interstitial H near the interface of nitrided SiO2 on 4H-SiC(11-20), 3.8 Å into the 4H-SiC from interface 2, bonded to 1 C + 1 Si at charge +1, bonded to 3 Si at charge -1 by TASK (remark: one site in one model; the same calculation in HSE06 missed its lab check) → E(+1/-1) − E_V in terms of the 4H-SiC valence band edge 1.48 eV